Simulation summary

v2-sregTM run on FeMnB8 [P2/m] finished: density of states within about 0.4 eV of the Fermi level = 0.222 states/eV per atom, spin polarisation near the Fermi level = -9.07 %, largest spin moment on one atom = 0.570 μB
DFT-HSE06 run on AgPd8Te2 [C2/m] finished: density of states within about 0.4 eV of the Fermi level = 0.364 states/eV per atom
optB88-vdW run on AgLa2Si3 [Fmmm] finished: density of states within about 0.4 eV of the Fermi level = 0.394 states/eV per atom
GAM run on Pd3AuZn4 [P4/mmm], Cu substituting for Au, 1 in 4 finished: density of states within about 0.4 eV of the Fermi level = 0.290 states/eV per atom
OFR2 run on Zn4Pt2Ba [P4_2/mnm], Pt-site Au (AuPt), 1 in 8 finished: density of states within about 0.4 eV of the Fermi level = 0.311 states/eV per atom
LAK run on ZnScMg2 [F-43m] finished: density of states within about 0.4 eV of the Fermi level = 0.386 states/eV per atom
DFT-r2SCAN run on Fe3Co3Ni4 [P3m1], Cu substituting for Ni (next to 3 Fe and 9 Ni), 6.25% Cu finished: density of states within about 0.4 eV of the Fermi level = 0.797 states/eV per atom, spin polarisation near the Fermi level = -67.05 %
DFT-r2SCAN run on InPtMg2Sr [I4mm] finished: density of states within about 0.4 eV of the Fermi level = 0.503 states/eV per atom
DFT-HSE06 run on ScSe [P6_3/mmc], Se-site S (SSe) (site 1 of 2), 1 in 16 finished: density of states within about 0.4 eV of the Fermi level = 0.331 states/eV per atom
DFT-HSE06 run on Rh6NbHf [P4/mmm], neutral Hf antisite on the Rh site (HfRh) (site 1 of 2), 32-atom cell finished: density of states within about 0.4 eV of the Fermi level = 0.448 states/eV per atom
DFT-r2SCAN run on Fe5Gd [P6/mmm], neutral missing Fe atom (VFe) (8-fold site), 36-atom cell finished: density of states within about 0.4 eV of the Fermi level = 0.758 states/eV per atom, spin polarisation near the Fermi level = -54.20 %, net spin moment of the cell = 24.28 μB, largest spin moment on one atom = 7.114 μB
DFT-PBEsol run on Bi6In8Mg [R-3] finished: density of states within about 0.4 eV of the Fermi level = 0.410 states/eV per atom
r2SCAN-L run on Al6Ga2Ru [P31m], neutral Al antisite on the Ga site (AlGa), 27-atom cell finished: density of states within about 0.4 eV of the Fermi level = 0.282 states/eV per atom
DFT-HSE06 run on Ga2Rh3Mn [P-3m1], neutral missing Ga atom (VGa), 36-atom cell finished: density of states within about 0.4 eV of the Fermi level = 0.270 states/eV per atom, spin polarisation near the Fermi level = 6.86 %, net spin moment of the cell = 29.29 μB, largest spin moment on one atom = 4.217 μB
DFT-r2SCAN run on Pt3CaB [P-31m] finished: density of states within about 0.4 eV of the Fermi level = 0.282 states/eV per atom
vdW-DF3-opt2 run on Zn5AgSc4 [P4/mmm], neutral H interstitial defect (H_i), 40-atom cell finished: density of states within about 0.4 eV of the Fermi level = 0.663 states/eV per atom
MS0 run on InGeGaTe3 [P3m1], neutral Te self-interstitial (Te_i), 24-atom cell finished: density of states within about 0.4 eV of the Fermi level = 0.353 states/eV per atom
DFT-HSE06 run on In2Zn [Fm-3m] (remark: doubtful) finished: density of states within about 0.4 eV of the Fermi level = 0.270 states/eV per atom
DFT-r2SCAN run on In2AuNi3 [P-6m2], neutral Au antisite on the In site (AuIn) (9-fold site), 36-atom cell finished: density of states within about 0.4 eV of the Fermi level = 0.828 states/eV per atom
HISS run on A15 W, substitutional In dopant (InW) (12-fold site), 1 in 32 finished: density of states within about 0.4 eV of the Fermi level = 0.352 states/eV per atom
BLYP run on Sn5Co2Lu4 [C2/m] finished: density of states within about 0.4 eV of the Fermi level = 0.612 states/eV per atom
HISS run on Ga2ZnCo3 [P4/mmm] finished: density of states within about 0.4 eV of the Fermi level = 0.189 states/eV per atom
DFT-PBEsol run on Sc4Pd2CuGa [R-3m], neutral Cu-on-Ga antisite, 32-atom cell finished: density of states within about 0.4 eV of the Fermi level = 0.716 states/eV per atom
MS-B86bl run on FeCrVSi [F-43m] finished: density of states within about 0.4 eV of the Fermi level = 0.589 states/eV per atom, spin polarisation near the Fermi level = -83.25 %, largest spin moment on one atom = 0.975 μB
r2SCAN+SOC run on Sc4Sb2PS [P2/m], neutral Sc antisite on the Sb site (ScSb) (site 1 of 2), 32-atom cell finished: density of states within about 0.4 eV of the Fermi level = 0.530 states/eV per atom
N12 run on L10 NiCo [P4/mmm], neutral O interstitial defect (O_i), 32-atom cell finished: density of states within about 0.4 eV of the Fermi level = 1.237 states/eV per atom, spin polarisation near the Fermi level = -65.29 %, largest spin moment on one atom = 1.586 μB
DFT-PBEsol run on Al2TaHf3C2 [P3m1], Hf-site Sc (ScHf) (site 2 of 3), 1 in 12 finished: density of states within about 0.4 eV of the Fermi level = 0.356 states/eV per atom
rev-vdW-DF2 run on TiHfS2Se2 [Pm], neutral Se antisite on the S site (SeS) (next to 2 Hf and 1 Ti), 24-atom cell finished: density of states within about 0.4 eV of the Fermi level = 0.235 states/eV per atom
BLYP run on In2RuY6 [P31m], In-site Sn (SnIn), 1 in 6 finished: density of states within about 0.4 eV of the Fermi level = 1.122 states/eV per atom
DFT-PBEsol run on AlAgAu2Te4 [I-42m], neutral missing Te atom (VTe), 32-atom cell finished: density of states within about 0.4 eV of the Fermi level = 0.446 states/eV per atom
r2SCAN+SOC run on MoTaN [P4/nmm], Ta-site Zr (ZrTa), 1 in 8 finished: density of states within about 0.4 eV of the Fermi level = 0.256 states/eV per atom
r2SCAN+rVV10 run on MnScSi [P4/nmm] finished: density of states within about 0.4 eV of the Fermi level = 0.612 states/eV per atom, spin polarisation near the Fermi level = -10.04 %, largest spin moment on one atom = 2.571 μB